With HSE06, we obtain for MgMnF₅ [P2₁/c, monoclinic] a calculated minimum direct energy gap of 4.22 eV.
Calculations on LaMgAuP₂ [P3m1, trigonal] with HSE06 yield a calculated minimum direct energy gap of 1.52 eV, a calculated band gap in the presence of spin-orbit coupling of 0.81 eV and a calculated direct band gap with SOC of 1.48 eV.
Calculations on BaZn(SeO4)2 [R-3] with HSE06 yield a calculated minimum direct energy gap of 5.56 eV and a calculated band gap in the presence of spin-orbit coupling of 5.36 eV.
With HSE06, we obtain for KPO2NH [R-3] a calculated minimum direct energy gap of 7.17 eV and a calculated band gap in the presence of spin-orbit coupling of 7.14 eV.